Simulation summary

Calculations on tricarbonyl(trimethylenemethane)ruthenium adsorbed on a full inhibitor layer of pivalic acid (bound by tBuCOOH + OH* → C5H9O2* + H2O; 2.8 per nm²) on amorphous SiO2 film surface with an areal OH density of 4.1/nm² (1.45 nm² periodic slab model) with transition-state theory on ωB97M-V//r2SCAN+rVV10 (remark: not checked against measurements; one patch of a glass that a learned potential made; the slab has a lower form; with estimated vibrations) yield an Arrhenius activation energy of molecular desorption at 250 °C of 0.62 eV, a log10[k_des,mol (s⁻¹)] at 150 °C of 10.2, a log10[k_des,mol (s⁻¹)] at 250 °C of 11.6 and a log10[k_des,mol (s⁻¹)] at 350 °C of 12.5.